Computed values

Pnma GeSe (100)/C2/c SrAl$_{4}$O$_{7}$ (100) stack by r²SCAN+rVV10 with HSE06 band edges → hole barrier from GeSe into SrAl$_{4}$O$_{7}$ 3.27 eV, electron barrier from SrAl$_{4}$O$_{7}$ into GeSe -0.99 eV
F-43m InAs (110)/Ia-3 Y$_{2}$O$_{3}$ (110) stack by r²SCAN+rVV10 with HSE06 band edges → hole barrier from InAs into Y$_{2}$O$_{3}$ 2.46 eV, electron barrier from Y$_{2}$O$_{3}$ into InAs -2.93 eV
I4/mmm Ba2ZnN2(101) on P-3m1 Nd2O2S(0001) by r²SCAN+rVV10 with HSE06 band edges (remark: 4f levels left out) → hole barrier from Ba$_{2}$ZnN$_{2}$ into Nd$_{2}$O$_{2}$S 0.85 eV, electron barrier from Nd$_{2}$O$_{2}$S into Ba$_{2}$ZnN$_{2}$ -1.86 eV
Pnma SrGd2O4(100) on Pnma Ca3AsN(110) by r²SCAN+rVV10 with HSE06 band edges (remark: 4f levels left out) → hole barrier from SrGd$_{2}$O$_{4}$ into Ca$_{3}$AsN -2.93 eV, electron barrier from Ca$_{3}$AsN into SrGd$_{2}$O$_{4}$ 0.53 eV
R3m Ga3PO7(11-20) on P-3m1 Tm2O2S(0001) by r²SCAN+rVV10 with HSE06 band edges (remark: 4f levels left out) → hole barrier from Ga$_{3}$PO$_{7}$ into Tm$_{2}$O$_{2}$S -2.09 eV, electron barrier from Tm$_{2}$O$_{2}$S into Ga$_{3}$PO$_{7}$ -0.76 eV
I-4 Cu2ZnSnSe4(100) on R-3m SrCN2(01-12) by r²SCAN+rVV10 with HSE06 band edges → hole barrier from Cu$_{2}$ZnSnSe$_{4}$ into SrCN$_{2}$ -0.36 eV, electron barrier from SrCN$_{2}$ into Cu$_{2}$ZnSnSe$_{4}$ -4.00 eV
P2$_{1}$ HfZrO$_{4}$ (10-2) [ferroelectric hafnia (210)]/Pnna SnWO$_{4}$ (010) stack by r²SCAN+rVV10 with HSE06 band edges → hole barrier from HfZrO$_{4}$ into SnWO$_{4}$ -1.53 eV, electron barrier from SnWO$_{4}$ into HfZrO$_{4}$ 2.41 eV
F-43m InAs (100)/I-42d MgGeAs$_{2}$ (001) stack by r²SCAN+rVV10 with HSE06 band edges (remark: not checked against measurements) → hole barrier from InAs into MgGeAs$_{2}$ 0.17 eV, electron barrier from MgGeAs$_{2}$ into InAs -1.05 eV
Fm-3m Xe (111)/P2/c YTaO$_{4}$ (010) stack by r²SCAN+rVV10 with HSE06 band edges → hole barrier from Xe into YTaO$_{4}$ 0.47 eV, electron barrier from YTaO$_{4}$ into Xe 1.81 eV
P-4m2 InGaP$_{2}$ (112) [zincblende (110)]/I-42d CdSiAs$_{2}$ (110) stack, fit 3 by r²SCAN+rVV10 with HSE06 band edges (remark: not checked against measurements) → hole barrier from InGaP$_{2}$ into CdSiAs$_{2}$ -0.20 eV, electron barrier from CdSiAs$_{2}$ into InGaP$_{2}$ 0.13 eV
I-42d AgInSe$_{2}$ (110)/P-4m2 AlInAs$_{2}$ (100) [zincblende (110)] stack by hybrid DFT (HSE06) (remark: not checked against measurements) → hole barrier from AgInSe$_{2}$ into AlInAs$_{2}$ -0.56 eV, electron barrier from AlInAs$_{2}$ into AgInSe$_{2}$ -1.09 eV
Pm-3m RbHgF3(100) on Fm-3m NaI(100) by r²SCAN+rVV10 with HSE06 band edges → hole barrier from RbHgF$_{3}$ into NaI -1.31 eV, electron barrier from NaI into RbHgF$_{3}$ -3.55 eV